Crystal & Space group & System & Theory & Remark & Result \\
\hline
BaBi$_2$Ca$_3$Sn$_2$ & Fmmm & - & r2SCAN+SOC & - & density of electronic states g(E) within roughly 0.4 eV on either side of the Fermi level 0.444 states/eV per atom \\
ordered BaSe$_{0.75}$Te$_{0.25}$ & I4/mmm & - & mBEEF & doubtful & average electron effective mass 0.44 m₀ \\
SeV$_3$ & Pm$\bar{3}$n & fixed Nb$_3$Se cell & HSE06 & - & density of electronic states g(E) within roughly 0.2 eV on either side of the Fermi level 0.745 states/eV per atom \\
In$_3$GaTe$_2$SeS & Cm & - & r2SCAN+D3(BJ) & - & V/N 31.4 Å³ per atom \\
NbPt$_2$ & I4/mmm & - & GAM & - & basal-plane ρλ 13.42 10⁻¹⁶ Ω m²; ρ$_0$ × λ (∥ c) 12.42 10⁻¹⁶ Ω m² \\
AlNbW & Cmcm & - & PET-OMat-S (machine-learned potential) & - & lowest ω$_{opt}$(Γ) (< 0 if imaginary) 78.26 cm-1 \\
Al$_2$AsInP$_2$ & P3m1 & - & PBEsol on HSE06 bands + spin-orbit coupling & - & 300 K electron mobility averaged over x, y and z 313.7 cm2/V·s; electron mobility in the ab plane at 300 K 327.1 cm2/V·s; electron mobility (∥ c, 300 K) 287.0 cm2/V·s; hole mobility at 300 K averaged over x, y and z 185.4 cm2/V·s; hole mobility in the ab plane at 300 K 247.9 cm2/V·s; c-axis μ$_p$ at 300 K 60.29 cm2/V·s \\
BaCaLi$_2$Zn$_2$ & P$\bar{3}$m1 & - & PET-MAD-S 1.6 (machine-learned potential) & - & bulk modulus B 24 GPa \\